Calculated properties

NbS2 (P-3m1), +3% biaxial strain in the (0001) plane
functional: PBE+D3(BJ)
density of states within about 0.2 eV of the Fermi energy: 0.665 states/eV per atom
mean carrier speed at the Fermi energy: 4.162 10⁵ m/s
energy relative to the unstrained structure: 18.71 meV atom⁻¹
⟨σ∥⟩ (tension positive): 5.307 GPa

hexagonal InPtCe (P-62m), +1% isotropic strain within the (0001) plane
functional: RPBE+SOC
density of states within about 0.2 eV of the Fermi energy: 1.671 states/eV per atom

tetragonal SiGe5 (I-4m2)
functional: DFT-PBE
remark: doubtful: it includes the strain energy of another functional's geometry
E_f: 0.0 eV per atom

WMoS2Se2 (P3m1)
functional: PBE+D3(BJ)
static dielectric constant: 13

monoclinic AlGa2InSe6 (Cm)
functional: PBE0@PBE
computed band gap: 1.6 eV

Ti2SSe2Te (Cm)
functional: PBE+D3(BJ)
mean distance between the titanium site and the 6 closest atoms: 2.561 Å

tetragonal GaAuMn6C2 (P4/mmm), +1% isotropic strain within the (100) plane
functional: DFT-PBE
atomic volume: 12 A^3/atom

tetragonal Al2WTi (P4/mmm)
functional: PW91
remark: doubtful
density of states within about 0.2 eV of the Fermi energy: 0.738 states/eV per atom
mean carrier speed at the Fermi energy: 3.095 10⁵ m/s

InGaSe2, sheet, +1.6% uniaxial strain in its plane, at right angles to a shortest lattice vector, other dimensions held
functional: DFT-PBE
lowest optical phonon frequency at Γ (imaginary shown as negative): 44.17 cm^-1

orthorhombic Al3NP2 (C222), uniaxial [100] strain of +2%
functional: MACE-MPA-0 (machine-learned potential)
energy relative to the unstrained structure: 1.537 meV atom⁻¹
uniaxial stress (tension positive): 1.514 GPa

anatase TiO2 (I41/amd), +1% uniaxial strain along [110], other dimensions held
functional: DFT-PBE
computed band gap: 2.1 eV
observed: unstrained TiO2 (anatase, I41/amd): band gap = 3.2 eV

orthorhombic Hg3CdSeTe3 (Pmm2)
functional: DFT-PBEsol
bulk modulus: 44 GPa

trigonal ordered Mg0.5Zn0.5O (P3m1)
functional: DFT-PBE
conduction-band effective mass: 0.25 m_e

BaTiO3 (Amm2), +2.4% biaxial strain in the (100) plane, other dimensions held
functional: SevenNet-l3i5 (machine-learned potential)
lowest optical phonon frequency at Γ (imaginary shown as negative): 72.63 cm^-1

orthorhombic Mo3TiS4Se4 (Pmm2)
functional: rev-vdW-DF2
atomic volume: 19 A^3/atom

trigonal GeSnS3Se (P3m1), keeping the TiSnS3Se lattice
functional: PBE+D3(BJ)
mean nearest-neighbour distance: 2.522 Å
mean distance between the germanium site and the 6 closest atoms: 2.507 Å

hexagonal Zn3ScC2 (P6/mmm)
functional: DFT-PBEsol
atomic volume: 12 A^3/atom

rhombohedral Ga2CS (R3m)
functional: DFT (LDA)
remark: without LO-TO splitting
highest phonon wavenumber at q = 0 (without LO–TO splitting): 657 cm^-1

cubic RuNi7 (Im-3m)
functional: DFT-PBEsol
density of states within about 0.2 eV of the Fermi energy: 1.735 states/eV per atom
spin polarization near EF: -25.46 %
maximum local spin moment: 0.807 μ_B

hexagonal Ru6MoTi (P-6m2)
functional: MACE-MPA-0 (machine-learned potential)
E_f: -0.1 eV per atom

rhombohedral SnHfO4 (R-3m)
functional: LAK
hole conductivity effective mass (directional harmonic mean): 1.126 m_e

CaZnAsI (Pmm2)
functional: HSE06@PBE
computed band gap: 1.8 eV

Pb2SiO4 (I4/mmm)
functional: DFT (LDA)
E_f: -1.9 eV per atom
observed: Pb2SiO4 (phase not stated): formation enthalpy = -312.7 kcal/mol (298 K)

orthorhombic AlCsSeTe (Fmmm), uniaxially strained by +3% along [010], zero transverse strain
functional: optB88-vdW
computed direct band gap: 2.331 eV